Computed values

Task: estimate the r2SCAN with HSE06 band edges result for the point defect Si_Sb in double perovskite Sr2YSbO6 (Δμ at the growth limit of lowest defect ΔHf) (remark: further charges may be stable).
Answer: E_f(q = 0, EF = E_VBM) 3.16 eV and E_f(q = -1, EF = E_VBM) 4.81 eV

Task: estimate the r2SCAN+rVV10 with HSE06 band edges result for Al on Cd's site in AgCd2AlTe4 in I-42m (in the growth that favours it most).
Answer: E_f(q = +1, EF = E_VBM) -0.47 eV, E_f(q = 0, EF = E_VBM) 1.34 eV and E_f(q = -1, EF = E_VBM) 3.44 eV